Formula & Symmetry & Case & Method & Result \\
\hline
Hf4TiN5 & I4/m & (110) surface, 10.0 Å film & r2SCAN+D3(BJ) & density of states within about 0.2 eV of the Fermi level 0.395 states/eV per atom \\
trigonal MgLaPd$_2$Ge$_2$(10$\bar{1}$0) & P$\bar{3}$m1, no. 164 & thickness t = 7.5 Å & r2SCAN meta-GGA & density of states within about 0.2 eV of the Fermi level 0.521 states/eV per atom \\
tetragonal V$_4$Pd$_5$(001) & I4/mmm, no. 139 & thickness t = 7.4 Å & HSE06 hybrid DFT & density of states within about 0.2 eV of the Fermi level 0.534 states/eV per atom \\
rhombohedral W$_5$Mo$_3$(10$\bar{1}$0) & R32, no. 155 & thickness t = 4.1 Å & optB88-vdW & density of states within about 0.2 eV of the Fermi level 1.056 states/eV per atom \\
PdNi$_2$P & - & slab cut parallel to the (010) plane, ≈8-Å-thick layer with the outermost Pd substituted by Rh, indices in the ordered crystal's lattice basis & HSE06 hybrid DFT & density of states within about 0.2 eV of the Fermi level 0.373 states/eV per atom \\
rhombohedral GaAlBi$_2$(11$\bar{2}$0) & R3m, no. 160 & thickness t = 6.7 Å & r2SCAN meta-GGA & density of states within about 0.2 eV of the Fermi level 0.073 states/eV per atom \\
CoFe & - & slab cut parallel to the (110) plane, thickness of about 8 Å, with substitution of the outermost Fe by Pt & r2SCAN meta-GGA & density of states within about 0.2 eV of the Fermi level 0.688 states/eV per atom; spin polarisation near the Fermi level -63.14 %; largest spin moment on one atom 2.952 μB \\
monoclinic WCr$_5$ & C2/m, no. 12 & - & HSE06 hybrid DFT & density of states within about 0.2 eV of the Fermi level 0.416 states/eV per atom \\